{"formula": "Ce₁₅BiO₃₂", "sg": "Im3̄m", "xc": "DFT-HSE06", "calculated Eg [eV]": 0.60}